Calculations on gaseous W(CO)3(N2) (name: tricarbonyl(dinitrogen)tungsten) with G0W0@ωB97X-D3(BJ)//ωB97X-D3(BJ) (remark: not checked against measurements) yield a vertical ionization energy from occupied level 13 (counted from the HOMO, degenerate levels as one) of 35.1 eV. With G0W0@ωB97X-D3(BJ)//ωB97X-D3(BJ), we obtain for gaseous Si(NMe2)(OEt) (name: (dimethylamido)(ethoxo)silicon) a vertical ionization energy from occupied level 13 (counted from the HOMO, degenerate levels as one) of 16.4 eV and a vertical ionization energy from occupied level 14 (counted from the HOMO, degenerate levels as one) of 17.4 eV. Calculations on gaseous VCl3(NCO) (name: trichloro(isocyanato)vanadium) with G0W0@ωB97X-D3(BJ)//ωB97X-D3(BJ) (remark: not checked against measurements) yield a vertical ionization energy from occupied level 13 (counted from the HOMO, degenerate levels as one) of 13.9 eV, a vertical ionization energy from occupied level 14 (counted from the HOMO, degenerate levels as one) of 14.0 eV, a vertical ionization energy from occupied level 15 (counted from the HOMO, degenerate levels as one) of 16.6 eV, a vertical ionization energy from occupied level 16 (counted from the HOMO, degenerate levels as one) of 17.2 eV, a vertical ionization energy from occupied level 17 (counted from the HOMO, degenerate levels as one) of 18.4 eV and a vertical ionization energy from occupied level 18 (counted from the HOMO, degenerate levels as one) of 25.3 eV. Calculations on gaseous Rh(acac)(chd) (name: (acetylacetonato)(1,3-cyclohexadiene)rhodium) with G0W0@ωB97X-D3(BJ)//ωB97X-D3(BJ) (remark: not checked against measurements) yield a vertical ionization energy from occupied level 13 (counted from the HOMO, degenerate levels as one) of 13.4 eV, a vertical ionization energy from occupied level 14 (counted from the HOMO, degenerate levels as one) of 13.6 eV, a vertical ionization energy from occupied level 15 (counted from the HOMO, degenerate levels as one) of 13.9 eV, a vertical ionization energy from occupied level 16 (counted from the HOMO, degenerate levels as one) of 14.0 eV, a vertical ionization energy from occupied level 17 (counted from the HOMO, degenerate levels as one) of 14.1 eV and a vertical ionization energy from occupied level 18 (counted from the HOMO, degenerate levels as one) of 14.3 eV. Calculations on gaseous B(NH2)(NHtBu)2 (name: aminobis(tert-butylamino)borane) with G0W0@ωB97X-D3(BJ)//ωB97X-D3(BJ) yield a vertical ionization energy from occupied level 13 (counted from the HOMO, degenerate levels as one) of 15.2 eV, a vertical ionization energy from occupied level 14 (counted from the HOMO, degenerate levels as one) of 15.4 eV, a vertical ionization energy from occupied level 15 (counted from the HOMO, degenerate levels as one) of 16.2 eV, a vertical ionization energy from occupied level 16 (counted from the HOMO, degenerate levels as one) of 16.8 eV, a vertical ionization energy from occupied level 17 (counted from the HOMO, degenerate levels as one) of 17.3 eV and a vertical ionization energy from occupied level 18 (counted from the HOMO, degenerate levels as one) of 18.6 eV. Calculations on gaseous Hf(NEt2)3 (name: tris(diethylamido)hafnium) with G0W0@ωB97X-D3(BJ)//ωB97X-D3(BJ) (remark: not checked against measurements) yield a vertical ionization energy from occupied level 13 (counted from the HOMO, degenerate levels as one) of 15.1 eV, a vertical ionization energy from occupied level 14 (counted from the HOMO, degenerate levels as one) of 15.6 eV, a vertical ionization energy from occupied level 15 (counted from the HOMO, degenerate levels as one) of 15.9 eV, a vertical ionization energy from occupied level 16 (counted from the HOMO, degenerate levels as one) of 16.1 eV, a vertical ionization energy from occupied level 17 (counted from the HOMO, degenerate levels as one) of 18.4 eV and a vertical ionization energy from occupied level 18 (counted from the HOMO, degenerate levels as one) of 18.7 eV. With G0W0@ωB97X-D3(BJ)//ωB97X-D3(BJ), we obtain for gaseous Ru(MeCp)2 (name: bis(methylcyclopentadienyl)ruthenium) (remark: not checked against measurements) a vertical ionization energy from occupied level 13 (counted from the HOMO, degenerate levels as one) of 14.6 eV, a vertical ionization energy from occupied level 14 (counted from the HOMO, degenerate levels as one) of 14.7 eV, a vertical ionization energy from occupied level 15 (counted from the HOMO, degenerate levels as one) of 16.6 eV, a vertical ionization energy from occupied level 16 (counted from the HOMO, degenerate levels as one) of 17.5 eV, a vertical ionization energy from occupied level 17 (counted from the HOMO, degenerate levels as one) of 17.9 eV and a vertical ionization energy from occupied level 18 (counted from the HOMO, degenerate levels as one) of 21.3 eV. With G0W0@ωB97X-D3(BJ)//ωB97X-D3(BJ), we obtain for gaseous P(OEt)2 (name: diethoxophosphorus) (remark: not checked against measurements) a vertical ionization energy from occupied level 13 (counted from the HOMO, degenerate levels as one) of 15.1 eV, a vertical ionization energy from occupied level 14 (counted from the HOMO, degenerate levels as one) of 16.2 eV, a vertical ionization energy from occupied level 15 (counted from the HOMO, degenerate levels as one) of 16.8 eV, a vertical ionization energy from occupied level 16 (counted from the HOMO, degenerate levels as one) of 17.2 eV, a vertical ionization energy from occupied level 17 (counted from the HOMO, degenerate levels as one) of 18.9 eV and a vertical ionization energy from occupied level 18 (counted from the HOMO, degenerate levels as one) of 19.1 eV. With G0W0@ωB97X-D3(BJ)//ωB97X-D3(BJ), we obtain for gaseous W(C6H6)2 (name: bis(benzene)tungsten) (remark: not checked against measurements) a vertical ionization energy from occupied level 13 (counted from the HOMO, degenerate levels as one) of 19.5 eV, a vertical ionization energy from occupied level 14 (counted from the HOMO, degenerate levels as one) of 23.5 eV, a vertical ionization energy from occupied level 15 (counted from the HOMO, degenerate levels as one) of 25.9 eV and a vertical ionization energy from occupied level 16 (counted from the HOMO, degenerate levels as one) of 26.5 eV. Calculations on gaseous TiCl3(NSi2H6) (name: trichloro(disilylamido)titanium) with G0W0@ωB97X-D3(BJ)//ωB97X-D3(BJ) (remark: not checked against measurements) yield a vertical ionization energy from occupied level 13 (counted from the HOMO, degenerate levels as one) of 14.2 eV, a vertical ionization energy from occupied level 14 (counted from the HOMO, degenerate levels as one) of 14.5 eV, a vertical ionization energy from occupied level 15 (counted from the HOMO, degenerate levels as one) of 17.8 eV, a vertical ionization energy from occupied level 16 (counted from the HOMO, degenerate levels as one) of 19.0 eV, a vertical ionization energy from occupied level 17 (counted from the HOMO, degenerate levels as one) of 24.5 eV and a vertical ionization energy from occupied level 18 (counted from the HOMO, degenerate levels as one) of 24.8 eV. With G0W0@ωB97X-D3(BJ)//ωB97X-D3(BJ), we obtain for gaseous Co(CO)(NO)(py) (name: carbonyl(nitrosyl)(pyridine)cobalt) (remark: not checked against measurements; spin-contaminated) a vertical ionization energy from occupied level 13 (counted from the HOMO, degenerate levels as one) of 11.6 eV, a vertical ionization energy from occupied level 14 (counted from the HOMO, degenerate levels as one) of 12.2 eV, a vertical ionization energy from occupied level 15 (counted from the HOMO, degenerate levels as one) of 12.4 eV, a vertical ionization energy from occupied level 16 (counted from the HOMO, degenerate levels as one) of 13.3 eV, a vertical ionization energy from occupied level 17 (counted from the HOMO, degenerate levels as one) of 13.5 eV and a vertical ionization energy from occupied level 18 (counted from the HOMO, degenerate levels as one) of 14.0 eV. Calculations on gaseous Mo(PMe3) (name: (trimethylphosphine)molybdenum) with G0W0@ωB97X-D3(BJ)//ωB97X-D3(BJ) (remark: not checked against measurements; a ground state's spin is unsure) yield a vertical ionization energy from occupied level 13 (counted from the HOMO, degenerate levels as one) of 23.0 eV and a vertical ionization energy from occupied level 14 (counted from the HOMO, degenerate levels as one) of 24.8 eV.